Computed values

crystal & symmetry & system & method & effective mass of electrons [m₀] \\
\hline
C22H12Se4 & P-1 & on the lattice of C22H12S4 & r2SCAN+rVV10 & 1.67 \\